Computed values

Mn3Si (Fm-3m, no. 225) by r2SCAN -> incompressibility 194 GPa
ZrGeTe4 (Cmc21, no. 36) by r2SCAN+rVV10 -> magnetization M 0.0 μB per atom